Simulation summary

At the r²SCAN+rVV10 level, RePCl$_{9}$ in #2 shows a root-mean-square displacement of Re along one axis at 0 K of 0.037 angstrom, a root-mean-square displacement of P along one axis at 0 K of 0.053 angstrom and a root-mean-square displacement of Cl along one axis at 0 K of 0.064 angstrom.